[DFT-r2SCAN] CoCu3Al4 (P4/mmm): total magnetic moment per atom = 0.0 μ_B/atom
[DFT-r2SCAN] Sc4Zr3O12 (R3): total magnetic moment per atom = 0.0 μ_B/atom
[DFT-PBEsol] ZrSi2-type HfSi2: total magnetic moment per atom = 0.0 μ_B/atom
[DFT-r2SCAN] Cr3Ir7 (Amm2): total magnetic moment per atom = 0.0 μ_B/atom
[r²SCAN+D4] Ge5Te6 (C2/m): total magnetic moment per atom = 0.0 μ_B/atom
[DFT-r2SCAN] Mn5Ga (Cmmm): total magnetic moment per atom = 0.0 μ_B/atom
[r²SCAN+U] Ni2SiO4 (Pnma): total magnetic moment per atom = 0.0 μ_B/atom
[r²SCAN0] BaAl2O(BO3)2 (R32): total magnetic moment per atom = 0.0 μ_B/atom
[r²SCAN+rVV10] CuSn2Sb3 (R3m): total magnetic moment per atom = 0.0 μ_B/atom
[r²SCAN+rVV10] SnGe4Te4Se (R3m): total magnetic moment per atom = 0.0 μ_B/atom
[r²SCAN+rVV10] Rb3ErO3 (C2/m) (remark: 4f moments left out): total magnetic moment per atom = 0.0 μ_B/atom
[DFT-r2SCAN] TaV2C2 (R-3m): total magnetic moment per atom = 0.0 μ_B/atom